According to r2SCAN, BaNa2GeSSe3 (#8) (-1% biaxial strain in the (001) plane) has a mean electron mass of 0.49 electron masses. According to r2SCAN, HfTaNbN3 (P3m1) has a lattice constant a of 3.136 Å, a lattice constant c of 7.724 Å, a density of 12.48 g/cm³ and a mean distance to the nearest neighbour of 2.205 Å. At the PBEsol level, AlB4Sb3As2 (R3m) (+1.5% uniaxial strain along [11-20]) shows a volume of 18 Å³ per atom. According to HSE06, Zn2GeO4 (#148) (-2% uniaxial strain along [0001]) has a computed band gap of 4.1 eV. Experimentally, unstrained Zn2GeO4 (willemite, R-3) has a band gap of 4.6 eV. According to vdW-DF2, MnPdPtNi (Pmmm) has a net moment of 1.2 μB per atom. At the HSE06+D3(BJ) level, C7H6N4Te (#2) shows a computed band gap of 2.2 eV. According to r2SCAN, Zr2InN MAX phase (+0.5% uniaxial strain along [0001]) has a volume of 18 Å³ per atom. At the RPA@PBEsol level, LaFe2CoC (#123) (remark: doubtful: it includes the strain energy of another functional's geometry) shows an energy of formation of 0.3 eV per atom. According to r2SCAN, Mn4HgGaC2 (P-6m2) has a volume of 12 Å³ per atom. According to r2SCAN, PtAl4Sn (#123) has a volume of 20 Å³ per atom. According to MS-B86bl, PbMoF6 (#166) (remark: doubtful: it includes the strain energy of another functional's geometry) has an energy of formation of -2.1 eV per atom. At the PBEsol level, Ca3Cu4In2 (C2/m) shows a volume of 21 Å³ per atom. At the HSEsol level, AgGa2PSe2 (#119) shows a computed band gap of 1.2 eV. According to rVV10, C2H6Mg (#14) has a computed smallest direct gap of 3.385 eV. According to MACE-MPA-0 (machine-learned potential), NbB2 (#191) (on the lattice of WB2) has a shear modulus (Hill average) of 261.0 GPa, a Young's modulus (Hill average) of 613.8 GPa, an elastic constant C11 of 663.1 GPa, an elastic constant C12 of 100.7 GPa, an elastic constant C13 of 216.4 GPa and an elastic constant C33 of 456.1 GPa. Experimentally, unstrained NbB2 (P6/mmm) has a Young's modulus of 630 GPa. At the PET-OMat-S (machine-learned potential) level, Ni2Pd4Co3In3 (P3m1) (remark: without LO-TO splitting) shows a top optical phonon of 212 cm⁻¹.